Calculated properties

L21 Fe₂CrGa by PBEsol -> E_form -0.07 eV/atom
Co2B2O5 in P-1 by r²SCAN+U -> calculated direct band gap 3.38 eV
AgAsS₂ in P2₁/c by PBE -> total magnetic moment per atom 0.00 μB per atom
CsLuO2 in R3m by r²SCANh -> E_form -2.84 eV/atom
Li₇Pd₂As₃ in P3m1 by r2SCAN -> E_form -0.70 eV/atom
MoCoBe in Cmcm by r2SCAN -> total magnetic moment per atom 0.62 μB per atom
Rb₂Eu₂Te₂S in I4/mmm by the learned potential PET-OMATPES, at its own relaxed structure and not DFT's -> V_0 (MLIP-relaxed structure) 40.08 Å3/atom, MLIP formation energy (MLIP-relaxed structures) -1.746 eV/atom, ML-potential decomposition energy (negative if stable, all structures relaxed with the same potential) 82 meV per atom
Ca₄Cu₃O₇ in Immm by PBE -> E_form -1.93 eV/atom
KLiZnTe₂ in I4̄m2 by r2SCAN -> total magnetic moment per atom 0.00 μB per atom
LiRaSF in Cmcm by r2SCAN -> V/N 20.7 Å3/atom
CsAuGa in Cmce by r2SCAN -> density 5.88 g/cc, formation energy with respect to competing phases 157 meV per atom, energy of cohesion 2.51 eV/atom, total density of states (TDOS) at E_F 0.20 per eV per atom
Co₂TiSi in Fm3̄m by PBE -> V/N 11.9 Å3/atom
Na₃Ag₂Cu(CN)₆ in C2/m by r2SCAN -> E_form -0.03 eV/atom
TlHg₂SbTe₄ in P3̄m1 by r²SCAN+rVV10 -> E_form -0.18 eV/atom
CsTeClF₆ in R3m by r2SCAN -> density 3.11 g/cc, formation energy with respect to competing phases 62 meV per atom, energy of cohesion 3.21 eV/atom
CeRu₂B₂ in Fddd by PBE -> E_form -0.53 eV/atom